DFT results

1. InGaZnO4 in the amorphous phase, O atom (bonded to 1 In and 2 Ga; 3.11 Å from the defect) at interstitial H (charge -1; as H on metal; nearest metals Ga at 1.6 Å, Zn at 2.9 Å, Ga at 3.2 Å, In at 3.2 Å and Ga at 3.3 Å): r2SCAN (remark: not checked against measurements; a learned potential made the glass; usually not the lowest form at this charge; without the cell's charged background, about 0.2 eV higher per unit of positive charge; with the core hole its sign may differ) O 1s binding energy shift without final-state effects, relative to the O average in the defect-free film -0.63 eV, defect-induced initial-state shift in the O 1s binding energy of the same atom -0.06 eV